First-principles data

formula & space group & case & method & remark & top zone-centre optical mode [cm⁻¹] \\
\hline
C11b Zr$_{2}$Pd & - & applied [110]–[001] shear of +4.5% & PET-MAD-S 1.6 (machine-learned potential) & without LO-TO splitting & 209 \\
HfTiRuPtSb2 & Cc & - & GGA-PBEsol & without LO-TO splitting & 254 \\
SnGe$_{2}$Si$_{5}$ & P3m1 & - & HSE & without LO-TO splitting & 491 \\
ScInS$_{3}$ & P2$_{1}$/m & uniaxially strained by -0.75% along [010] & PET-OMat-S+D3(BJ) (machine-learned potential) & without LO-TO splitting & 364 \\
K$_{2}$AcScSe$_{4}$ & P2/m & - & r²SCAN & without LO-TO splitting & 219 \\
GeSi$_{10}$C & P3m1 & -1% biaxial strain parallel to (0001) & GFN1-xTB (tight binding) & without LO-TO splitting & 636 \\
YPdAs & F-43m & on the lattice of YPdSb & PET-MAD-S 1.6+D3(BJ) (machine-learned potential) & without LO-TO splitting & 154 \\
Zr$_{3}$SeS$_{5}$ & R3 & +0.5% biaxial strain parallel to (0001) & PET-OMAD-S+D3(BJ) (machine-learned potential) & without LO-TO splitting & 333 \\
CuSiPS & R3m & - & GGA-PBEsol & without LO-TO splitting & 562 \\
Cu2SnCl6 & R3 & -1.5% biaxial strain in the (0001) plane & r²SCAN+D3(BJ) & without LO-TO splitting & 304 \\
HfW$_{2}$O$_{8}$ & P-3m1 & under biaxial strain of +1.6% in the (0001) plane, other dimensions fixed & rVV10 & doubtful: it relaxed to a cell whose proportions differ from the given one's by over 8%; without LO-TO splitting & 989 \\
NaInSe$_{2}$ & I-42d & constrained to the NaGaSe$_{2}$ lattice & r²SCAN & without LO-TO splitting & 258 \\
B2 RhGa & - & - & PET-OMat-S (machine-learned potential) & without LO-TO splitting & 177 \\
Ca$_{2}$Pd$_{2}$Sn & Immm & - & MACE-MPA-0 (machine-learned potential) & without LO-TO splitting & 171 \\
Nb$_{8}$Ag & I4/mmm & -1% biaxial strain parallel to (001) & PET-OMat-S (machine-learned potential) & without LO-TO splitting & 215 \\
SrThCl$_{6}$ & R-3 & applied [11-20]–[0001] shear of +1.5% & GGA-PBEsol & without LO-TO splitting & 302 \\